crystal & system & method & remark & result \\
\hline
gaseous CHCl2I & name: dichloroiodomethane & CCSD(T)//ωB97X-D3(BJ) & not checked against measurements; not a one-electron transition, so may not be a spectrum's first strong band & vertical photodetachment energy of the anion (loosely associated fragments) 3.38 eV \\
gaseous Co(PF3)2 & name: bis(trifluorophosphine)cobalt & B2GP-PLYP-D3(BJ)//ωB97X-D3(BJ) & not checked against measurements; a ground state's spin is unsure; spin-contaminated & vertical detachment energy of the anion 1.41 eV \\